Br (space group Immm)
functional: r²SCAN+D3(BJ)
density of states N(E) averaged over approximately EF ± 0.2 eV: 0.536 states/eV per atom
mean Fermi speed: 8.569 10⁵ m/s
energy relative to the Cmce phase: 125.4 meV atom⁻¹

CuRu2Ti3 (space group P-3m1)
functional: DFT-LDA
calculated band gap: 0.00 eV

AgAl6RhW4 (space group P-3m1)
functional: PBEsol+DMFT
long-time d-shell moment in the paramagnet (maximum over sites): 0.032 μ_B
max. d-shell μ_inst: 1.105 μ_B
effective mass enhancement: 1.008

Li2N2Th (space group P-3m1)
functional: GGA-PBEsol
GH: 64.52 GPa
aggregate Young's modulus Y (VRH): 164.1 GPa
elastic stiffness coefficient c11: 239.0 GPa
elastic stiffness coefficient c12: 81.32 GPa
elastic stiffness coefficient c13: 66.90 GPa

Al5AsGa3N7 (space group P3m1)
functional: HSE
remark: doubtful: it includes the strain energy of another functional's geometry
formation energy per atom: -1.01 eV per atom

Hf2Se10Sn3 (space group C2/m)
functional: MS-PBEl
density of states N(E) averaged over approximately EF ± 0.4 eV: 0.181 states/eV per atom

BiCeCu2O2Se2 (space group P4mm)
functional: MACE-MPA-0 (machine-learned potential)
remark: without LO-TO splitting
ω_max(Γ): 356 1/cm

Cu3Ga2Pt2 (space group R3m), uniaxial strain ε = +1.5% along [0001]
functional: PET-OMat-S (machine-learned potential)
E(ε) − E(0): 1.681 meV atom⁻¹
uniaxial stress (+ tensile, − compressive): 2.539 GPa

Co2La9Sn3 (space group P-3m1)
functional: SG4
calculated band gap: 0.00 eV

C4H10NO5Re (space group Pca21), at 0.5 GPa
functional: HSE06+D3
calculated band gap: 5.28 eV

Al6SSe5 (space group P3m1)
functional: revPBE0
calculated smallest valence-to-conduction band gap at the same k-point: 3.913 eV

MnRuZn4 (space group Immm)
functional: GGA-PBEsol
remark: not the ground state
vL (polycrystal): 5.349 km s⁻¹
isotropic aggregate VS: 2.978 km s⁻¹
θD^el: 416.5 K